Computed values

Ru(0001) (clean surface), surface Ru atom (bonded to 9 Ru, and to O of the adsorbate; 0.1 Å above the adsorbate-free surface's top heavy atom; one of 4 alike) beside the adsorbed product of the step MoO2Cl2 → MoOCl2* + O*, at a coverage of 0.99/nm² by RPBE ΔSCF on r2SCAN+rVV10 geometries (remark: its lab check passed, but had no case like this; the product may have lower forms) → Ru 3d5/2 XPS peak position on a Fermi-referenced binding-energy scale calibrated with one measured line 279.90 eV, ΔBE(Ru 3d5/2) vs. the substrate peak -0.10 eV
bare (110) face of RuAl, surface Ru atom (bonded to 6 Al and 4 Ru, and to S of the adsorbate; 0.1 Å above the adsorbate-free surface's top heavy atom; one of 2 alike) beside intact adsorbed H2S, at a coverage of 1.00/nm² by r2SCAN ΔSCF on r2SCAN+rVV10 geometries (remark: its lab check passed, but had no case like this; its calibration, in a metal, may not carry over; at best metastable, as a reacted form is lower) → Ru 3d5/2 XPS peak position on a Fermi-referenced binding-energy scale calibrated with one measured line 278.84 eV